Q: What does rev-vdW-DF2 give for SiBrCl on Si-terminated TaSi2(10-12)?
A: The shortest bond from adsorbate Si to surface Si is 2.40 Å, the shortest bond from adsorbate Si to surface Ta is 2.56 Å, the Cl-Si bond length within the adsorbate is 2.08 Å and the Si-Br bond length within the adsorbate is 2.26 Å.

Q: What does rev-vdW-DF2 give for SiCl2F adsorbed on the Ni/Si-terminated NiSi(111) surface?
A: The shortest bond from adsorbate Si to surface Si is 2.35 Å, the F-Si bond length within the adsorbate is 1.61 Å and the longest Si-Cl bond length within the adsorbate is 2.07 Å.

Q: What does rev-vdW-DF2 give for a SiHI2 adsorbate on Si-terminated CoSi2(111) bearing 6.3 I atoms nm⁻² (periodic surface cell of 1.12 square nanometres)?
A: The shortest bond from adsorbate Si to surface Si is 2.46 Å, the longest I-Si bond length within the adsorbate is 2.55 Å and the Si-H bond length within the adsorbate is 1.49 Å.

Q: What does rev-vdW-DF2 give for atomic Si adsorbed on Si-terminated tetragonal WSi2(112)?
A: The shortest bond from adsorbate Si to surface Si is 2.51 Å and the shortest bond from adsorbate Si to surface W is 2.93 Å.

Q: What does rev-vdW-DF2 give for SiBr adsorbed on Si-terminated C54-TiSi2(111) precovered with 17.6 Si per nm² (1.36 nm² cell) (remark: the surface itself rearranges; the layer rearranges into a lower form than its reference; the layer has a lower arrangement that the search missed; the search may have missed a lower arrangement of the layer)?
A: The shortest bond from adsorbate Si to surface Si is 2.35 Å and the Si-Br bond length within the adsorbate is 2.28 Å.

Q: What does rev-vdW-DF2 give for SiH2SiH2 on Si-terminated NbSi2(10-12) (remark: an adsorbate has partly split)?
A: The shortest bond from adsorbate Si to surface Si is 2.36 Å, the shortest bond from adsorbate Si to surface Nb is 2.61 Å, the shortest bond from adsorbate H to surface Nb is 1.94 Å, the longest Si-H bond length within the adsorbate is 1.71 Å and the Si-Si bond length within the adsorbate is 2.77 Å.

Q: What does rev-vdW-DF2 give for cyclo[C(CH2CH3)(SiCl)CHCHCHCH]/NiSi2(111) adsorption system (Si-terminated surface)?
A: The shortest bond from adsorbate Si to surface Si is 2.39 Å, the shortest bond from adsorbate Si to surface Ni is 2.41 Å, the shortest bond from adsorbate C to surface Si is 1.96 Å, the longest C-C bond length within the adsorbate is 1.59 Å, the C-Si bond length within the adsorbate is 1.95 Å and the Si-Cl bond length within the adsorbate is 2.12 Å.

Task: estimate the rev-vdW-DF2 result for the SiI adsorbate on a tetragonal MoSi2(112) slab with Si termination and a pre-existing Si adlayer of 7.3 atoms/nm² (periodic surface cell of 1.24 square nanometres) (remark: the surface itself rearranges; the layer rearranges into a lower form than its reference; an adsorbed state may be short-lived; the search may have missed a lower arrangement of the layer).
Answer: shortest bond from adsorbate Si to surface Si 2.38 Å and Si-I bond length within the adsorbate 2.64 Å

Q: What does rev-vdW-DF2 give for cyclo[CH(Si)CHCHCHCH] adsorbed on Si-terminated ZrSi2(021) (axes c < a < b)?
A: The shortest bond from adsorbate Si to surface Si is 2.40 Å, the shortest bond from adsorbate Si to surface Zr is 2.90 Å, the Si-C bond length within the adsorbate is 1.99 Å and the longest C-C bond length within the adsorbate is 1.48 Å.

Q: What does rev-vdW-DF2 give for SiClF2(ads) on PtSi(011) (b < a < c setting) with outermost Si layer?
A: The shortest bond from adsorbate Si to surface Si is 2.33 Å, the F-Si bond length within the adsorbate is 1.60 Å and the Si-Cl bond length within the adsorbate is 2.05 Å.

Q: What does rev-vdW-DF2 give for SiHCl adsorbed on Sc/Si-terminated ScSi(010) (axes c < a < b) (remark: some starts fell apart, so it may be short-lived)?
A: The shortest bond from adsorbate Si to surface Si is 2.46 Å, the shortest bond from adsorbate Si to surface Sc is 2.86 Å, the shortest bond from adsorbate H to surface Sc is 2.25 Å, the Si-H bond length within the adsorbate is 1.65 Å and the Si-Cl bond length within the adsorbate is 2.20 Å.

Q: What does rev-vdW-DF2 give for SiCl* on Si-precovered Rh(211), 23.4 Si nm⁻² (periodic surface cell of 1.07 square nanometres) (remark: the surface itself rearranges; the layer rearranges into a lower form than its reference; an adsorbed state may be short-lived)?
A: The shortest bond from adsorbate Si to surface Si is 2.32 Å, the shortest bond from adsorbate Si to surface Rh is 3.02 Å and the Si-Cl bond length within the adsorbate is 2.09 Å.

Task: estimate the rev-vdW-DF2 result for SiH3SiH bound to the Si-terminated (210) face of HfSi (unit cell with b < c < a) (remark: an adsorbate has partly split).
Answer: shortest bond from adsorbate Si to surface Si 2.40 Å, shortest bond from adsorbate Si to surface Hf 2.65 Å, shortest bond from adsorbate H to surface Hf 2.00 Å, longest Si-H bond length within the adsorbate 1.65 Å and Si-Si bond length within the adsorbate 2.71 Å

Task: estimate the rev-vdW-DF2 result for SiCl2* on Si-precovered Mo(110), 14.3 Si nm⁻² (periodic surface cell of 1.12 square nanometres) (remark: the surface itself rearranges; the layer rearranges into a higher form than its reference, and a lower one may exist).
Answer: shortest bond from adsorbate Si to surface Si 2.37 Å and Cl-Si bond length within the adsorbate 2.09 Å

Task: estimate the r2SCAN+rVV10 result for SiH3 on H-terminated Si0.5Ge0.5(100)-(2×1), with one H per dimer atom (adsorbed without dissociation, 0.82/nm²) (remark: one random arrangement of the alloy; at best metastable, as a reacted form is lower in r2SCAN+rVV10; a bond of the surface opens).
Answer: shortest bond from adsorbate Si to surface Si 2.35 Å and largest change in Si-H bond length on adsorption 0.009 Å

Q: What does rev-vdW-DF2 give for atomic Si adsorbed on Co/Si-terminated CoSi(100) precovered with 14.1 Si per nm² (1.56 nm² cell) (remark: an adsorbed state may be short-lived)?
A: The shortest bond from adsorbate Si to surface Si is 2.35 Å.